InGaAl₂As₂Sb₂ (Pm, No. 6), -2.4% (001) biaxial strain; GGA-PBE; ΔE vs. the undeformed cell 11.38 meV per atom; avg. in-plane stress (+ = tension) -2.705 GPa
Cu₂As₂O₇ (C2, No. 5), -2% (100) biaxial strain; SevenNet-l3i5 (machine-learned potential) (remark: not the ground state); ΔE vs. the undeformed cell 3.746 meV per atom; avg. in-plane stress (+ = tension) -2.308 GPa